DFT results

We ran r²SCAN+rVV10 on Mg$_{4}$CdSe$_{5}$ (space group P3m1, No. 156) and found that its magnetization M is 0.0 μB per atom.
When fayalite (Fe$_{2}$SiO$_{4}$) is calculated with r²SCAN+U, the magnetization M is 0.0 μB per atom.